First-principles data

Q: What does HSE06 ΔSCF on r2SCAN geometries give for the Be_Ga-Hf_Ga complex in beta-gallium sesquioxide (charge 0, on the Ga site with 6 O at 1.94 to 2.08 Å and the Ga site with 4 O at 1.84 to 1.87 Å, atom: Be with 4 O at 1.63 to 1.74 Å, part of the defect) (remark: such values missed their lab check, which had only other elements)?
A: The core-level Be 1s binding-energy shift (relative to Be on Ga's site at charge -1) is 0.47 eV.